compound & space group & case & method & result \\
\hline
Ruddlesden-Popper Sr$_{3}$Fe$_{2}$O$_{6}$ & I4/mmm & - & r2SCAN+U & largest atomic moment 3.73 μB; magnetisation 0.00 T; lead of parallel spins over the best other order -203 meV per magnetic atom \\
NaLiV2O6 & C2/c & (110) surface & r²SCAN & ionization potential 7.21 eV \\
elpasolite Cs$_{2}$LiLaBr$_{6}$ & - & - & HSE06 & theoretical least direct gap 5.32 eV; theoretical band gap with spin-orbit coupling 5.19 eV \\
FeGa$_{2}$Se$_{4}$ & P-42m & - & r2SCAN+DMFT at 600 K with a fixed double counting & magnetic ions' share of the states at the poorer edge of the gap by DMFT, taken as 0 if there is no gap or a wide band sets it 34 %; mean lasting moment of the Fe atoms by DMFT 3.44 μB \\
MnFeSi2 & P21 & (100) surface & r²SCAN & work function 4.51 eV \\
Pr$_{5}$Fe$_{2}$B$_{6}$ & R-3m & - & r²SCAN & density 6.59 g/cm³; energy above competing phases 31 meV/atom; states at Fermi level 0.55 per eV per atom \\
tialite (Al$_{2}$TiO$_{5}$) & - & - & G0W0@r2SCAN & theoretical excess of the least direct gap over the band gap by G0W0, before the exciton 0.23 eV \\
AlTiN2 & P4/mmm & - & PBEsol+DMFT at 600 K & magnetic ions' share of the states at the poorer edge of the gap by DMFT, taken as 0 if there is no gap or a wide band sets it 0.00 % \\